DFT results

rev-vdW-DF2 gives KSnSeS<sub>2</sub> (P1, no. 1) (remark: doubtful: it includes the strain energy of another functional's geometry) an energy relative to the composition-weighted average of KSnS<sub>3</sub> and KSnSe<sub>3</sub> in their P-1 forms of 9.920 meV atom⁻¹.
rev-vdW-DF2 predicts that K<sub>2</sub>Sn<sub>2</sub>Se<sub>5</sub>S (P1, no. 1) (remark: doubtful: it includes the strain energy of another functional's geometry) has an energy relative to the composition-weighted average of KSnS<sub>3</sub> and KSnSe<sub>3</sub> in their P-1 forms of 8.868 meV atom⁻¹.